DFT (LDA) gives calcium- and silicon-codoped wurtzite GaN, with 4.17% and 4.17% of cation sites occupied, respectively (fully relaxed, one Ga$_{44}$Ca$_{2}$Si$_{2}$N$_{48}$ SQS, uniform switching through the layered hexagonal (P6_3/mmc) structure) (remark: not checked against measurements) an activation barrier for ferroelectric switching of 459.4 meV per formula unit, an energy of the switched state relative to the initial state, with the dopant sites unchanged of 1.9 meV per formula unit and a spontaneous polarisation along c, taken as half the switched charge of 135.5 μC/cm2. harmonic transition-state theory on RPBE//rev-vdW-DF2 gives the bond scission of adsorbed RuCl$_{2}$ that gives RuCl* and Cl* on ruthenium (0001) a log10 of the forward rate constant in s⁻¹ at 200 °C of 8.6, a log10 of the forward rate constant in s⁻¹ at 300 °C of 9.3, a log10 of the forward rate constant in s⁻¹ at 400 °C of 9.8 and a common logarithm of the rate constant of the back reaction in s⁻¹ per site, at 300 °C and unit coverages of 4.8. r²SCAN on r²SCAN+rVV10 geometries predicts that a free-standing (001) film of 4 cation layers cut from tetragonal (P42/nmc) ZrO2 (indexed on a 3.6 × 3.6 × 5.2 Å cell, with 2 × (O replaced by 2 F) on each face per 26 Å² cell) (remark: not checked against measurements; the film left that phase as it relaxed, and what it became depends on the search) has a surface excess energy per unit area, averaged over the top and bottom surfaces and referenced to the crystal and free HF and H$_{2}$O at 0 K of -1.450 J/m^2, an E − E$_{ref}$ (ref.: bulk monoclinic P21/c with isolated HF and H$_{2}$O at 0 K) of -505.0 meV per cation, a total-energy change per oxygen atom of the bare film replaced by 2 F, with uptake of HF and release of H$_{2}$O (exothermic if negative) of -2.274 eV and an abs. face-to-face vacuum-level offset of 0.00 eV. rev-vdW-DF2//r²SCAN+rVV10 predicts that HNMe2 adsorbed on hydroxylated monoclinic HfO2(-111), with 2.3 terminal OH, 2.3 bridging OH and 2.3 H2O per nm² (coverage 0.76 × 10¹⁴ cm⁻², molecular state) (remark: not checked against measurements) has an electronic adsorption energy ΔE$_{ads}$, exothermic negative of -1.09 eV. DFT-r2SCAN predicts that zinc- and tantalum-codoped wurtzite AlN, with 8.33% and 4.17% of cation sites occupied, respectively (stress-free, Al$_{42}$Zn$_{4}$Ta$_{2}$N$_{48}$ SQS supercell, one configuration) (remark: the same calculation in r2SCAN+rVV10 missed its lab check) has a kt2 (electromechanical coupling) of 7.0 %. rev-vdW-DF2 predicts that an adlayer of OH on Al/Ni-terminated NiAl(110) (0.94 nm² cell) (remark: not checked against measurements) has an average formation energy per adsorbate with respect to H$_{2}$O and H$_{2}$ gases, 1.1 adsorbates/nm² of -0.73 eV. r²SCAN-D4//ωB97X-D3(BJ) gives gaseous SnMe(NH2)3 (name: triamido(methyl)tin) (remark: not checked against measurements; the ion is at best metastable) an adiabatic electron affinity (AEA) of 0.05 eV and a VDE of the anion of 1.03 eV. r²SCAN ΔSCF on r²SCAN+rVV10 geometries predicts that a surface Al atom (bonded to 3 O, and to Cl of the adsorbate; 0.3 Å above the adsorbate-free surface's top heavy atom) beside intact adsorbed MoOCl4 on bare (0001) surface of α-Al$_{2}$O$_{3}$ (surface coverage 0.73 nm⁻²) (remark: its lab check passed, but had no case like this; partly dissociated, with a bond stretched by over 18%; a bond of the surface opens) has an aluminum 2p3/2 core-electron binding energy shift (ΔCEBE) from the same level in the substrate of 0.05 eV, an initial-state term of ΔE$_{B}$(Al 2p3/2) relative to the substrate line of -0.11 eV and a final-state component of the Al 2p3/2 CLS (referenced to the substrate line) of 0.16 eV. CCSD(T)//ωB97X-D3(BJ) gives gaseous InH3(NMe3) (name: trihydrido(trimethylamine)indium) (remark: not checked against measurements) a vertical ionization potential of 9.49 eV and an AIE (cation is a loosely bound fragment complex) of 8.54 eV. LAK ΔSCF on r²SCAN geometries gives a metal with a share of the trapped electrons at an O vacancy (charge 0) in a-In–Ga–Zn–O with cation ratio In:Ga:Zn = 1:2:1 (remark: not checked against measurements; a learned potential made the glass; some sites include a lasting rearrangement of the glass) a mean Ga 2p core-level binding-energy shift over 19 Ga sites (relative to the Ga mean in the defect-free film) of -0.35 eV, a ΔE$_{B}$(Ga 2p) relative to the Ga average in the defect-free film (minimum of 19 Ga sites) of -0.81 eV, a highest Ga 2p core-level shift among 19 Ga sites, relative to the mean Ga 2p binding energy of the defect-free film of 0.05 eV, a 1-sigma scatter of the Ga 2p core-electron binding energy shift (ΔCEBE) across 19 sites where the atom concerned is gallium of 0.27 eV, a mean In 3d core-level binding-energy shift over 11 In sites (relative to the In mean in the defect-free film) of -0.43 eV and a ΔE$_{B}$(In 3d) relative to the In average in the defect-free film (minimum of 11 In sites) of -1.00 eV. ωB97X-D3(BJ) predicts that gaseous AlCl3(OH2) (name: aquatrichloroaluminium) has a minimum Al–Cl distance between central atom and ligand of 2.089 Å, a maximum centre-to-ligand Al–Cl distance of 2.109 Å, an Al–O separation of 1.951 Å, a smallest angle between two Al–Cl bonds at the same Al atom of 117 °, a maximum bond angle θ(Cl-Al-Cl) of 118 ° and a Cl-Al-O bond angle (min.) of 97 °. HSE06 on r²SCAN geometries gives an O atom (bonded to 2 Ga and 1 Zn; 2.94 Å from the defect) at an O vacancy holding one H (charge -1; as H on metal; the missing O was bonded to 2 Ga and 1 Zn; nearest metals Zn at 1.2 Å, Ga at 1.8 Å, Ga at 2.2 Å, Zn at 3.1 Å and Zn at 3.6 Å) in a-In–Ga–Zn–O with cation ratio In:Ga:Zn = 1:3:2 (remark: such values missed their lab check; a learned potential made the glass; metals trap two of the electrons, and in HSE06 such forms are almost never as stable as charge +1; includes a lasting rearrangement of the glass) a C_Q (e²qQ/h) of ¹⁷O of 4.46 MHz. PBE0-D3(BJ)//ωB97X-D3(BJ) gives the gas-phase ion-pair formation e⁻ + RuMe(CO)2 → Ru(CO)2⁺ + CH3⁻ + e⁻ (remark: not checked against measurements) a minimum energy thermochemically required for the reaction at 0 K of 9.75 eV. DFT-r2SCAN predicts that an isolated 0.8 nm thick (0001) slab of MoP (P$\bar{6}$m2) (ordered array of 5.5 oxygen adatoms per nm² on the upper face of 5 atomic layers ending in molybdenum on both sides) has a geometry-optimised interlayer separation (layers 1 and 2 from the top) of 1.505 Å, a geometry-optimised interlayer separation (layers 2 and 3 from the top) of 1.634 Å and a geometry-optimised interlayer separation (layers 3 and 4 from the top) of 1.666 Å. DFT-PBEsol predicts that nickel on the titanium site ($\mathrm{Ni_{Ti}}$) in TiSi (Pnma) (remark: not checked against measurements) has a formation energy above that of the most favorable Ni site, at the Ti-rich extreme where the formation energy of a native defect falls to zero of 4.21 eV, a formation energy above that of the most favorable Ni site, at the Si-rich extreme where the formation energy of a native defect falls to zero of 0.00 eV and a relative formation energy of Ni (most stable site = 0) at chemical potentials midway between the two limits of 0.88 eV. B2GP-PLYP-D3(BJ)//ωB97X-D3(BJ) predicts that the gas-phase dissociative ionization e⁻ + SrCp → Sr + Cp⁺ + 2 e⁻ (remark: not checked against measurements) has a minimum energy thermochemically required for the reaction at 0 K of 11.24 eV. rev-vdW-DF2 predicts that Rh(CO) adsorbed on the Rh(111) surface precovered with 7.9 × 10^14 O atoms/cm² (simulation cell of 1.01 nm² in the surface plane) (remark: this method missed its lab check on clean surfaces; the layer rearranges into a higher form than its reference, and a lower one may exist; the search may have missed a lower arrangement of the layer) has a formation energy taking Rh(s), CH$_{4}$(g), H$_{2}$O(g) and H$_{2}$(g) as the reference states of 3.12 eV and a weakening of adsorption relative to the clean surface (positive if weaker) of 1.06 eV. DFT-HSE06 gives V_O near the a-HfO$_{2}$/a-InGaZn$_{4}$O$_{7}$ interface (interface 2, depth 0.9 Å into a-InGaZn$_{4}$O$_{7}$, CN(Hf) = 1, CN(In) = 1, CN(Zn) = 2) (remark: one site in one model; this method missed its lab check) an isotropic part of the 115In hyperfine tensor at the atom with the largest spin, charge state +1 of 1884.0 MHz. r²SCAN-D4//ωB97X-D3(BJ) predicts that the gas-phase dissociative electron attachment e⁻ + Ge(GeH3)Cl3 → GeCl3 + GeH3⁻ (remark: not checked against measurements) has a minimum energy thermochemically required for the reaction at 0 K of 1.12 eV. HSE06 on r²SCAN geometries predicts that a Ga atom (bonded to 4 O; 3.61 Å from the defect) at an O vacancy holding one H (charge -1; as H on metal; the missing O was bonded to 3 In and 1 Zn; nearest metals In at 1.7 Å, Zn at 2.0 Å, In at 2.5 Å, In at 2.7 Å and In at 2.8 Å) in a-InGaZnO$_{4}$ (low density, 5.53 g/cc) (remark: such values missed their lab check; a learned potential made the glass; it may ionize in a larger cell; metals trap two of the electrons, and in HSE06 such forms are almost never as stable as charge +1) has a ⁷¹Ga quadrupolar coupling constant C_Q of 13.9 MHz. ωB97M-V//r²SCAN+rVV10 predicts that Ti(OMe)4 adsorbed on Si(100)-(2×1), with one Cl on each dimer atom (coverage 0.85 per nm², reacted: TiC4H12O4Cl (with Cl from the surface, on Si)) (remark: not checked against measurements; counts from the monomer, though the vapour can be largely dimers; other products may be lower) has an energy change on reactive adsorption of the gas-phase molecule (negative if exothermic) of -1.04 eV. rev-vdW-DF2 gives EtSH adsorbed on bare NiSi(010), in the setting Pnma, whose b is the shortest axis (coverage 0.89 × 10¹⁴ cm⁻², molecular state) (remark: not checked against measurements; the thin slab distorts; the surface is metastable, as it has a lower form; at best metastable, as a reacted form is lower in r2SCAN+rVV10) an electronic adsorption energy ΔE$_{ads}$, exothermic negative of -1.00 eV. DFT-PBEsol predicts that GaN (wurtzite), Sc content 50% of cation sites (ε = +2% (biaxial), (0001) film, Ga$_{24}$Sc$_{24}$N$_{48}$ SQS supercell, collective wurtzite-to-wurtzite inversion via the layered-hexagonal geometry) has a spontaneous polarisation along c, taken as half the switched charge of 81.5 μC/cm2. transition-state theory on RPBE//r²SCAN+rVV10 gives the reaction AsH3(g) → AsH2* + H* (dissociative adsorption) at the two atoms of one dimer (bare Si and bare Si) on clean Si(001)-(2×1) with one Sn substituted at the closest like top-layer site that is not bonded to the reaction site (2.36 nm² slab cell) (remark: r2SCAN+rVV10 missed its lab check on barriers; the adsorbed state is at another site) a log10(k/s⁻¹) from the adsorbed state at 400 °C of 8.6, a log10(k/s⁻¹) from the adsorbed state at 600 °C of 9.5, a log10(k/s⁻¹) from the adsorbed state at 800 °C of 10.1 and a log10(k/s⁻¹) from the adsorbed state at 1000 °C of 10.5. RPBE//rev-vdW-DF2 predicts that H transfer to the surface, SiH$_{2}$OC(CH$_{3}$)(CHC(CH$_{3}$)(O))* → SiHOC(CH$_{3}$)(CHC(CH$_{3}$)(O))* + H*, on Co/Si-terminated CoSi(100) (remark: the top lies below the separated reactants or products) has a transition-state energy relative to the adsorbed reactant of 0.35 eV. rev-vdW-DF2 predicts that the reaction Co(CH2CCH2)(CO)3* → Co(CH2CCH2)(CO)2* + CO* on Co(0001) has a r(Co···O) of the scissile bond in the transition structure of 2.70 Å, an imaginary frequency of the transition state (magnitude, rigid slab) of 79 1/cm, a transition-state net Bader charge of the adsorbate of -1.75 e and a zero-point vibrational energy correction to the forward reaction barrier of -0.03 eV. PBEsol ΔSCF on r²SCAN+rVV10 geometries predicts that a C atom (in C9H17N2Zr; bonded to 3 H and N; one of 4 alike) of the adsorbed product of the step N-H* + ZrCp(NMe2)3 → N-Zr(C5H5)(NMe2)2* + HNMe2 on β-Si$_{3}$N$_{4}$ (0001) facet functionalized with NH$_{2}$ at 6.0/nm² and NH at 6.0/nm² (surface coverage 0.67 nm⁻²) (remark: its lab check passed, but had no case like this; the product may have lower forms) has a C 1s core-electron binding energy (CEBE) from the adsorbate-free substrate's vacuum level on a scale anchored to one measured line of 289.71 eV. HSE06 (relaxed in HSE06) predicts that H interstitial in amorphous In-Zn-O (In:Zn = 1:3) (sample-averaged, Fermi level at the conduction band minimum (n-type limit), ½H$_{2}$ reference) (remark: a learned potential made the glass; the activation energy is too high, to judge by measurements) has a combined formation (lowest) and long-range migration energy, E$_{f}$ + E$_{b}$, in the +1 charge state of 0.07 eV. LC-ωPBE-D3(BJ)/SMD//B3LYP-D4 predicts that the aqueous cleavage of the Si-N bond of Si(NH2)2F-NHSiH3 (a cluster model of silicon nitride) by water (helped by acetic acid) (3 further explicit waters, etchant at 1 mol/L, an alternative to the lowest path found, associative path) (remark: this method missed its lab check; ωB97M-V's Si-N barriers are far below those from measured etch rates) has a maximum Gibbs energy rise from the reactants or any minimum to a later transition state at 25 °C of 34.8 kJ/mol. HSE06+rVV10 on r²SCAN+rVV10 geometries predicts that single Y atom on suspended h-BN monolayer with a tetravacancy centred on one N whose 6 edge atoms are each terminated by one H (remark: not checked against measurements) has a ΔE‡ for passage through the sheet, relative to the landing site of 0.89 eV and a trans-sheet penetration energy barrier measured from the deepest adsorption or binding site of 0.97 eV. ωB97X-D3(BJ) gives gaseous InMe2(dmp)⁻ (doublet, rearranged, anion of: (3-dimethylaminopropyl)dimethylindium (DADI)) (remark: the ion is at best metastable) a q$_{Hirshfeld}$(In) of 0.10 e and a Hirshfeld spin population on the In atom of 0.74. r²SCAN+rVV10 predicts that polar orthorhombic (Pca21) Hf0.5Zr0.5O2 with Zn on 3.12% of the cation sites and compensating vacancies on 1.56% of the O sites ((001) film at 0% biaxial strain, one quasi-random Zr16Hf15ZnO63 cell, single domain, axis 1 the long one and 3 along the polarization as counted from fluorite) (remark: not checked against measurements) has an elastic stiffness C$_{44}$ of 85 GPa, an elastic stiffness C$_{55}$ of 84 GPa and an elastic stiffness C$_{66}$ of 121 GPa.